Compound & Space group & System & Theory & Remark & Result \\
\hline
Mo₃As & Pm3̄n & using the Nb₃As cell parameters & HISS & doubtful & average DOS within approximately ±0.2 eV of the Fermi level 0.488 states/eV per atom \\
RaGa₂Br₆ & R3 & - & HSE06+D3(BJ) & without LO-TO splitting & top zone-centre optical mode 309 1/cm \\
NaMg₂InSe₄ & I4̄2m & - & HSE06 & - & computed band-gap energy 3.0 eV \\
BaCdOPo & P6₃mc & +2.25% (101̄0) biaxial strain & r2SCAN & - & frequency of the lowest Γ-point optical mode (negative values denote imaginary frequencies) 25.25 1/cm \\
MoNi₂ & Cmcm & using the MoRh₂ cell parameters & MACE-MPA-0 (machine-learned potential) & - & frequency of the lowest Γ-point optical mode (negative values denote imaginary frequencies) 75.71 1/cm \\
Y₅InN₆ & P2/m & +0.8% (010) biaxial strain & evGW0@r2SCAN & - & computed smallest direct gap 1.257 eV \\
RhNiP & F4̄3m & - & WC & - & stiffness matrix element C44 66.17 GPa; ν (Hill average) 0.367; longitudinal wave velocity of the polycrystalline aggregate 6.213 km/s; shear sound speed (polycrystalline) 2.844 km/s; θ_D from elastic constants 406.8 K \\
SrCaCu2Ga2 & P-3m1 & - & optB88-vdW & - & E_f -0.4 eV/atom \\
RbCs₂As & Fm3̄m & - & HSE06 & - & computed smallest direct gap 1.420 eV; m_h* (harmonic average over directions) 0.928 m_0 \\
Ga7P5As2 & R3m & - & GAM & - & E_f -0.3 eV/atom \\
MgZn₅Te₂Se₄ & Cm & - & r2SCAN+D3(BJ) & doubtful & average ε_∞ 6.444; orientationally averaged refractive index in the long-wavelength limit 2.539 \\
Ti₂VSi₂Ge & Cmmm & - & N12 & - & average DOS within approximately ±0.2 eV of the Fermi level 0.648 states/eV per atom \\